First-principles data

compound & space group & case & theory & result \\
\hline
HfSn$_3$Te$_2$S$_6$ & - & two-dimensional crystal & DFT (LDA) & DOS within ~0.4 eV of E$_F$ 0.175 states/eV per atom \\
monoclinic zirconium(IV) oxide & P2$_1$/c, No. 14 & Ti at the Zr position, sublattice concentration 1/8 & DFT (LDA) & lattice constant a 5.049 Å; b-axis lattice constant 5.141 Å; lattice parameter c 5.222 Å; mean dopant–neighbour distance over the 7 closest atoms 2.064 Å; change in cell volume per atom -1.962 % \\
monoclinic ordered Cd$_{0.5}$Zn$_{0.5}$PS$_3$ & C2, No. 5 & two-dimensional crystal, 2-layer-thick film & DFT (LDA) & ionization potential 6.30 eV \\
triclinic Al$_7$P$_3$SbAs$_3$ & P1, No. 1 & - & vdW-DF-cx & hole effective mass (harmonic mean over directions) 0.337 m_e \\